Task: estimate the rev-vdW-DF2 result for NO on C$_2$H$_5$/Ru(0001) at a precoverage of 4.9 C$_2$H$_5$/nm² (surface cell area 1.02 nm²) (remark: the layer has a lower arrangement that the search missed; the search may have missed a lower arrangement of the layer).
Answer: shortest bond from adsorbate N to surface Ru 2.01 Å and N-O bond length within the adsorbate 1.25 Å